| Crystal | Symmetry | Case | experiment | Method | Remark | Result |
|---|---|---|---|---|---|---|
| ZrSi2 | Cmcm | - | - | TASK | not checked against measurements | combined area of the spin-up and spin-down Fermi surfaces 12.3 Å⁻²; average Fermi velocity 7.40 ×10⁵ m/s; DOS at EF 0.181 states/(eV atom) |
| zinc-blende GaSb | F-43m | interstitial F | - | DD-RSH-CAM | a lower state may be missing; this method missed its lab check | upper limit of the stable charge-state range 1 e; lowest thermodynamically stable charge state -1 e |
| bare Pnma-NiSi(010) (shortest cell edge along b) | - | C atom (in C10H10Ru; bonded to H and 2 C, and to Si of the surface) of reacted RuCp2 (rearranged), coverage 0.89 per nm² | - | PBEsol ΔSCF on r²SCAN+rVV10 geometries | not checked against measurements; the thin slab distorts; the surface is metastable, as it has a lower form; other products may be lower | EB(C 1s) + Φ(adsorbate-free surface) − EB(C 1s, C bonded to H, 2 C and Ru in RuCp2 gas) -0.94 eV |
| the reaction Si(CH3)(OC(CH3)(CHC(CH3)(O)))* → SiOC(CH3)(CHC(CH3)(O))* + CH3* on Mo(110) | - | - | - | harmonic transition-state theory on optB88-vdW//rev-vdW-DF2 | the same calculation in rev-vdW-DF2 missed its lab check on barriers | 200 °C forward rate constant, log10(k/s⁻¹) 0.3; 300 °C forward rate constant, log10(k/s⁻¹) 2.5; 400 °C forward rate constant, log10(k/s⁻¹) 4.0; log10(k_rev/s⁻¹) at 300 °C, per site at unit coverages 5.0 |
| the reaction HCl* → Cl* + H* on Si-terminated tetragonal MoSi2(112) precovered with 3.2 Cl per nm² | - | 1.24 nm² cell | - | r²SCAN+rVV10//rev-vdW-DF2 | the same calculation in rev-vdW-DF2 missed its lab check on clean surfaces' barriers | Ea from the adsorbed reactant 0.37 eV; ETS − E(separately adsorbed products) 1.56 eV; TS energy shift, covered minus clean surface, gas-referenced 0.05 eV |
| low-density a-InGaZnO4 model with ρ = 5.24 g·cm⁻³ | - | In atom (bonded to 6 O; 3.64 Å from the defect) at an O vacancy holding one H (charge -1; as H on metal; the missing O was bonded to 1 In, 2 Ga and 1 Zn; nearest metals Zn at 1.6 Å, In at 2.0 Å, Ga at 2.3 Å, In at 3.2 Å and Ga at 3.4 Å) | - | LAK on r²SCAN geometries | such values missed their lab check, which had only other elements; a learned potential made the glass; it may ionize in a larger cell; metals trap two of the electrons, and in HSE06 such forms are almost never as stable as charge +1 | ¹¹⁵In nuclear quadrupole coupling constant (C_Q) 266 MHz |
| a-Al2O3 (7.2 OH/nm²) | - | reaction O-[C3H7Cl2Si]* + MoCl5 → O-MoCl4* + [C3H7Cl2Si]Cl at a full inhibitor layer of trichloro(propyl)silane (bound by Si(nPr)Cl3 + H* → SiC3H7Cl2* + HCl; 2.7 per nm²), less one molecule per cell,, 1.11 nm² cell, gas at 10 Pa | - | transition-state theory on HSE06-D3(BJ)//r²SCAN+rVV10 | not checked against measurements; an unconfirmed saddle; one patch of a glass that a learned potential made; the slab has a lower form; with estimated vibrations | log₁₀ of the net reaction rate per surface site (s⁻¹) at 250 °C, side reactions ignored -3.6; log₁₀ of the net reaction rate per surface site (s⁻¹) at 400 °C, side reactions ignored -2.6; log₁₀ of the net reaction rate per surface site (s⁻¹) at 550 °C, side reactions ignored -2.3 |
| indium phosphide (InP) | - | Si_P, net spin 1 μB at charge 0 and 0 μB at charge -1 | InP (F-43m): defect level above the valence band = 0.03 eV (for Si, acceptor) | HISS | this method missed its lab check | transition level ε(0/-) measured from the VBM 0.29 eV; transition level ε(0/-) measured down from the CBM 1.44 eV |
| wurtzite ZnO with Mg on 66.7% of the cation sites | - | (0001) film at -1% biaxial strain, one quasi-random Mg32Zn16O48 cell, single domain | - | DFT (PBEsol) | not checked against measurements | stiffness coefficient C11 197 GPa; stiffness coefficient C12 112 GPa; stiffness coefficient C13 98 GPa; stiffness coefficient C33 181 GPa; stiffness coefficient C44 44 GPa |
| gaseous MoO2(SiH3)Cl | - | - | - | ωB97X-D3(BJ) | a species has a lower, rearranged form | dipole moment 1.82 D |
| CHCHCHCHCC* on Si-terminated t-WSi2(112) | - | - | - | r²SCAN+rVV10//rev-vdW-DF2 | the same calculation in rev-vdW-DF2 missed its lab check; the surface itself rearranges | reaction energy of formation from gaseous CH4 and gaseous H2 7.91 eV |
| Mo3Al | Pm-3n, no. 223 | random substitution of molybdenum by aluminum, 6.2 per 100 lattice sites, or 8% of the Mo sites | - | DFT (PBEsol) | - | RMS atomic displacement from lattice sites 0.03 Å; largest principal strain against the perfect crystal at equal volume (in any cell, uncertain by up to 2 points) 0.2 % |
| the aqueous cleavage of the Ge-N bond of Ge(OH)3-NHGe(OH)3 (a cluster model of the oxidised surface of a nitride of Ge) by F⁻ | - | 3 further explicit waters, etchant at 1 mol/L, associative path | - | ωB97M-V/C-PCM//B3LYP-D4 | this method missed its lab check | free energy of the pre-reaction complex with respect to the isolated reactants at 25 °C 2.7 kJ/mol; Gibbs energy of activation Δ‡G for TS1 measured from the isolated reactants (formation of the Ge-F bond, 25 °C) 10.8 kJ/mol; ΔG(INT1, adduct) at 25 °C relative to separated reactants -12.1 kJ/mol; free energy of the hydrogen-transfer transition state TS2 with respect to the isolated reactants at 25 °C 36.5 kJ/mol; second-intermediate free energy referenced to the free reactants (adduct, 25 °C) 9.0 kJ/mol; Int3 adduct free energy vs. free reactants (25 °C) 20.8 kJ/mol |
| lithium tantalate (LiTaO3) | R3c, no. 161 | LiNbO3-type structure, in compression along [10-10], other stresses relaxed | - | RPBE | not checked against measurements; the structure may change to another form before the highest stress; in r2SCAN an instability sets in before the peak; the crystal gives way abruptly | ideal strength in compression (first peak of true stress vs. strain) 50.4 GPa; compressive ε_eng at σ_peak 21 % |
| gas-phase oxygen transfer Ru(chd)(CO)2 + N2O → RuO(chd)(CO)2 + N2 | - | chd: 1,3-cyclohexadiene | - | ωB97X-D3(BJ) | - | Ru partial charge in the first reactant (Hirshfeld scheme) 0.30 e; length of the nitrogen–oxygen bond that reacts in the second reactant 1.18 Å; N-O Mayer BO (reacting bond, reactant 2) 1.74; partial atomic charge (Hirshfeld) on the reacting nitrogen of the second reactant 0.22 e |
| amorphous Si3N4 with 4.3 NH2 and 4.3 NH per nm² | - | reaction N-H* + Ru(PhEt)(Et-chd) → N-Ru(Et-chd)(PhEt·H)* (Ru(PhEt)(Et-chd) = (1-ethyl-1,4-cyclohexadiene)(ethylbenzene)ruthenium) at a full inhibitor layer of acetylacetone (enol) (bound by Hacac + NH2* → C5H7O2* + NH3; 3.4 per nm²), 1.16 nm² cell | - | r²SCAN+rVV10 | not checked against measurements; crowded by its periodic images; from a constrained structure, not a true saddle; its edge-sharing tetrahedra may be unusually reactive; one patch of a glass that a learned potential made; the slab has a lower form | activation barrier relative to the adsorbed state 8.22 eV |
| bare C54-TiSi2(001) versus amorphous SiO2 with 4.1 OH per nm² | - | initial uptake of tricarbonyl(trimethylenemethane)ruthenium with no inhibitor, precursor at 10 Pa | - | transition-state theory on optB88-vdW//r²SCAN+rVV10 (no better than guessing on published processes) | r2SCAN+rVV10 missed its lab check on sticking probabilities; first steps on ideal surfaces, not a film's selectivity; one patch of a glass that a learned potential made; the limits are for a further step that takes 1 s or no time; the reference surface relaxed to a lower form; the slab has a lower form; this approach missed its lab check on selectivity; uptake on TiSi2(001) may be too high | lower limit of lg(r_TiSi2(001)/r_SiO2) at 250 °C 4.7; lower limit of lg(r_TiSi2(001)/r_SiO2) at 350 °C 4.8; upper bound on log10(r_TiSi2(001)/r_SiO2) at 250 °C 6.9; upper bound on log10(r_TiSi2(001)/r_SiO2) at 350 °C 8.7 |
| HfO2:Sn (Pca2₁, Sn on 18.8% of cation sites) | - | stress-free, one quasi-random Hf26Sn6O64 cell, single domain, axis 1 the long one and 3 along the polarization as counted from fluorite | - | DFT (LDA) | not checked against measurements | stiffness coefficient C11 345 GPa; stiffness coefficient C22 400 GPa; stiffness coefficient C33 383 GPa; stiffness coefficient C23 128 GPa; stiffness coefficient C13 91 GPa; stiffness coefficient C12 140 GPa |
| bond-breaking step that turns adsorbed AlH2F into adsorbed AlH2 plus fluorine adatom on Al/Ir-terminated IrAl(110) | - | - | - | r²SCAN+rVV10//rev-vdW-DF2 | this method puts whole depositions too far uphill; a bond is so stretched that an adsorbate may be little more than its pieces | reaction energy with each species adsorbed separately 1.66 eV |
| amorphous indium gallium oxide with an atomic In:Ga ratio of 1:1 | - | O atom (bonded to 1 In and 2 Ga; to 2 In and 1 Ga without the defect; 3.58 Å from the defect) at an O vacancy holding one H (charge -1; as H on metal; the missing O was bonded to 1 In and 2 Ga; nearest metals In at 1.5 Å, Ga at 1.7 Å, Ga at 2.7 Å, Ga at 3.5 Å and In at 3.7 Å) | - | LAK on r²SCAN geometries | such values missed their lab check; a learned potential made the glass; metals trap two of the electrons, and in HSE06 such forms are almost never as stable as charge +1 | electric quadrupole coupling constant C_Q of the O-17 nucleus 3.77 MHz |
| Cu (111), bare | - | reaction Ru(tmm)(CO)3 → Ru(tmm)(CO)2* + CO* (Ru(tmm)(CO)3 = tricarbonyl(trimethylenemethane)ruthenium) at a full inhibitor layer of pyridine (bound by pyridine → C5H4N* + ½ H2; 4.7 per nm²), 1.48 nm² cell, gas at 10 Pa | - | transition-state theory on rev-vdW-DF2//r²SCAN+rVV10 | not checked against measurements; a higher saddle may lie on the way; a surface atom is drawn up, over an unknown barrier; an unconfirmed saddle; with estimated vibrations | activation energy for reaction out of the adsorbed state from the Arrhenius equation at 250 °C 2.64 eV; log10 k_fwd (k_fwd in s⁻¹, adsorbed reactant) at 250 °C -12.4; lg(k_rev/s⁻¹), T = 250 °C 7.4; base-10 logarithm of the per-site forward rate in s⁻¹ at 250 °C, assuming no reverse reaction -22.8 |
| isolated neutral Sc–Te atom pair | - | lowest electronic state found, spin-unrestricted | - | scalar-relativistic LDA | unlike r2SCAN's | twice the total spin projection (2S_z) at 1.5 Å 1 |
| amorphous mixed oxide of indium, gallium and zinc in the atomic proportions 2:1:2 | - | O atom (bonded to 3 In and 1 Zn; 3.81 Å from the defect) at an O vacancy (charge 0; the missing O was bonded to 3 In and 1 Ga; nearest metals Ga at 1.6 Å, In at 1.9 Å, In at 2.4 Å, In at 2.4 Å and Ga at 3.5 Å) | - | DFT (r2SCAN) | such values missed their lab check; a learned potential made the glass | electric quadrupole coupling constant C_Q of the O-17 nucleus -1.68 MHz; quadrupolar asymmetry parameter ηQ 0.77 |
| amorphous SiO2 with 4.1 OH per nm², carrying the product of O-H* + Ru(tmm)(CO)3 → O-Ru(CO)3(tmm·H)* | - | reaction Ru(CO)3(tmm·H)* + H2 → RuH(CO)3(tmm·H)* + H* (with that H on an atom that held the fragment), 1.45 nm² cell | - | r²SCAN+rVV10 | a product has no bond to the surface, and might desorb; one patch of a glass that a learned potential made; other bonds change too; the slab has a lower form | r(H–O) for the bond formed, product structure 0.98 Å; r(Ru–H) for the bond formed, product structure 1.65 Å |